Computed values

| Compound | System | Method | Remark | Result |
|---|---|---|---|---|
| an O vacancy with added H near the interface of amorphous Al2O3 on amorphous InGaZnO4 | 2.4 Å into the amorphous InGaZnO4 from interface 1 | TASK | one site in one model; the glass itself may hold the carrier; the passivant doesn't stay bonded at the defect; a nearby site is lower; a lower state of another sort isn't counted; includes a wider rearrangement of the stack; the same calculation in HSE06 missed its lab check | ε(+3/+1) − E_VBM, a-InGaZnO₄ 1.50 eV |
| V_O + 2 H near the amorphous SiO₂/amorphous InGaZnO₄ interface, model 2 | z = 2.3 Å into amorphous InGaZnO₄, with z = 0 at interface 1 | r²SCAN | one site in one model; a metastable level in HSE06; the glass itself may hold the carrier; the same calculation in HSE06 missed its lab check | ε(+1/0) − E_VBM, a-InGaZnO₄ 1.32 eV |
| an O vacancy with added H near the interface of amorphous HfO2 on amorphous InGaZnO4 | 1.1 Å into the amorphous HfO2 from interface 1 | HISS | one site in one model; one charge is only metastable; the passivant doesn't stay bonded at the defect; a nearby site is lower; a lower state of another sort isn't counted; includes a wider rearrangement of the stack; the same calculation in HSE06 missed its lab check | ε(+3/+1) − E_VBM, a-InGaZnO₄ 4.05 eV |